aqueous cleavage of the Si-O bond of Si(OSi(OH)3)2(OH)-OSi(OH)3 (a cluster model of SiO2) by OH⁻, 3 added explicit waters, c(etchant) = 1 mol/L, along the associative path / LC-ωPBE-D3(BJ)/SMD//B3LYP-D4 (remark: this method missed its lab check; the change with temperature is unreliable) / common logarithm of the transition-state theory (TST) rate per bond per second in 1 molar etchant at 80 °C 2.5
cleavage of the Si–H bond in Si(SiH3)2(OH)-H (Si cluster model) by aqueous OH⁻, 3 added explicit waters, c(etchant) = 1 mol/L, along the associative path / ωB97M-V/C-PCM//B3LYP-D4 (remark: this method missed its lab check; the change with temperature is unreliable) / common logarithm of the transition-state theory (TST) rate per bond per second in 1 molar etchant at 80 °C 5.3
the aqueous cleavage of the Si-O bond of Si(OH)2F-OSiH3 (a cluster model of SiO2) by water (helped by F⁻), 3 further explicit waters, etchant at 1 mol/L, associative path / r2SCAN-D4/SMD//B3LYP-D4 (remark: this method missed its lab check; the change with temperature is unreliable) / common logarithm of the transition-state theory (TST) rate per bond per second in 1 molar etchant at 80 °C 6.2
aqueous H2O2 etch step on an oxidized Zr nitride surface (cluster ZrF3-NHZr(OH)3, Zr-N bond broken, O-O bond kept), explicit solvation by 3 further H2O, 1 mol dm⁻³ etchant, mechanism in which the metal first coordinates the new ligand / ωB97M-V/C-PCM//B3LYP-D4 (remark: this method missed its lab check; the change with temperature is unreliable; the metal has fewer neighbors than in many solids, so may react far more easily than its film; the metal may hold too few waters; ωB97M-V's barriers on metals are below measured ones; forms with a further bridge, which can be much lower, were left out) / common logarithm of the transition-state theory (TST) rate per bond per second in 1 molar etchant at 80 °C 4.9
aqueous-phase scission of the titanium–oxygen bond in Ti(OH)3-OTi(OH)3 (a molecular model for TiO2) by the HF2⁻ ion, explicit solvation by 3 further H2O, 1 mol dm⁻³ etchant, mechanism in which the metal first coordinates the new ligand / LC-ωPBE-D3(BJ)/SMD//B3LYP-D4 (remark: this method missed its lab check; the change with temperature is unreliable; the metal has fewer neighbors than in many solids, so may react far more easily than its film; the metal may hold too few waters; ωB97M-V's barriers on metals are below measured ones; forms with a further bridge, which can be much lower, were left out) / common logarithm of the transition-state theory (TST) rate per bond per second in 1 molar etchant at 80 °C 6.0
the aqueous cleavage of the Si-N bond of Si(OH)3-NHCH3 (a cluster model of SiCN) by HF2⁻, 3 further explicit waters, etchant at 1 mol/L, associative path / LC-ωPBE-D3(BJ)/SMD//B3LYP-D4 (remark: this method missed its lab check; the change with temperature is unreliable; ωB97M-V's Si-N barriers are far below those from measured etch rates) / common logarithm of the transition-state theory (TST) rate per bond per second in 1 molar etchant at 80 °C 7.1
cleavage by aqueous HF of the Hf–N bond in a Hf(OH)3-NHHf(OH)3 cluster modeling the oxidized surface of hafnium nitride, explicit solvation by 3 further H2O, 1 mol dm⁻³ etchant, mechanism in which the metal first coordinates the new ligand / r2SCAN-D4/SMD//B3LYP-D4 (remark: this method missed its lab check; the change with temperature is unreliable; rough, as its top isn't a saddle; the metal has fewer neighbors than in many solids, so may react far more easily than its film; the metal may hold too few waters; ωB97M-V's barriers on metals are below measured ones; forms with a further bridge, which can be much lower, were left out) / common logarithm of the transition-state theory (TST) rate per bond per second in 1 molar etchant at 80 °C 6.7
the aqueous cleavage of the Ge-N bond of Ge(OH)3-NHGe(OH)3 (a cluster model of the oxidised surface of a nitride of Ge) by HCl, 3 further explicit waters, etchant at 1 mol/L, its parts already together, associative path / PBE0-D3(BJ)/SMD//B3LYP-D4 (remark: this method missed its lab check; the change with temperature is unreliable) / log10 of the pseudo-first-order Eyring rate constant per bond in s⁻¹ at 80 °C and 1 mol/L preassociated etchant 8.1
hydrolytic cleavage of the B–F bond of [B(OH)3–F]⁻ by aqueous acid (H3O⁺), dissociative mechanism, 3 additional explicit waters, etchant concentration 1 mol/L / PBE0-D3(BJ)/SMD//B3LYP-D4 (remark: this method missed its lab check; the change with temperature is unreliable) / common logarithm of the transition-state theory (TST) rate per bond per second in 1 molar etchant at 80 °C 6.7 / common logarithm of the transition-state theory (TST) rate per bond per second in 1 molar etchant at 160 °C 6.9
cleavage of the Ge–Ge bond in the Ge cluster model GeH2F-GeH3 by aqueous HF2⁻, 3 added explicit waters, c(etchant) = 1 mol/L, along the associative path / r2SCAN-D4/SMD//B3LYP-D4 (remark: this method missed its lab check; the change with temperature is unreliable; ωB97M-V's barriers for Ge and SiGe are far above those from measured etch rates) / common logarithm of the transition-state theory (TST) rate per bond per second in 1 molar etchant at 80 °C -7.0
aqueous Si–O hydrolysis (cluster: Si(OSiH3)3-OH, model for: SiO2, reagent: H2O, assisting species: H3PO4), 3 added explicit waters, c(etchant) = 1 mol/L, along the associative path / r2SCAN-D4/SMD//B3LYP-D4 (remark: this method missed its lab check; the change with temperature is unreliable) / common logarithm of the transition-state theory (TST) rate per bond per second in 1 molar etchant at 80 °C 1.1 / common logarithm of the transition-state theory (TST) rate per bond per second in 1 molar etchant at 160 °C 1.1
cleavage of the Si-O bond in SiH(SiH3)2-OH (Si cluster model) by aqueous HF, 3 added explicit waters, c(etchant) = 1 mol/L, along the associative path / LC-ωPBE-D3(BJ)/SMD//B3LYP-D4 (remark: this method missed its lab check; the change with temperature is unreliable) / common logarithm of the transition-state theory (TST) rate per bond per second in 1 molar etchant at 80 °C 2.4